Compound  Case  Functional  Remark  Energy to split into supported clusters of 3 and 2 atoms [eV]
5-atom Cu nanocluster on the (101) face of α-cristobalite SiO$_{2}$ carrying 2.4 Me3SiO groups/nm² and 2.4 OH groups/nm²  lowest-energy isomer identified, without surface reaction  rev-vdW-DF2  the same calculation in r2SCAN+rVV10 missed its lab check; may include a change of the surface itself; an atom lies within the surface; rests on an intact structure that is metastable against reacting with the surface; a cluster changed between flat and heaped in this method; the flat form isn't level  1.37
Fe_5/β-Si$_{3}$N$_{4}$(10$\bar{1}$0) with surface NH$_{2}$ and NH densities of 4.5 and 4.5 nm⁻², respectively  lowest-energy isomer identified, without surface reaction  PBEsol  the same calculation in r2SCAN+rVV10 missed its lab check; rests on an intact structure that is metastable against reacting with the surface  3.82
Nb_5 cluster on the clean GaN(10$\bar{1}$0) surface  lowest-energy isomer identified, without surface reaction  r²SCAN+rVV10  this method missed its lab check; a larger cell may hold a lower, longer shape; rests on an intact structure that is metastable against reacting with the surface  1.77